Computed values

V_O filled by one H in amorphous In-Sn-O, In:Sn = 1:1 by r2SCAN (remark: a learned potential made the glass; not checked against measurements) => standard deviation over sites of the reaction energy per H of filling the vacancy from H2 gas (charge 0 when empty and +1 when filled, Fermi level at the conduction band minimum) 0.27 eV, standard deviation over sites of the reaction energy per H of filling the vacancy from H2 gas (charge +2 when empty and +1 when filled, Fermi level at the conduction band minimum) 0.40 eV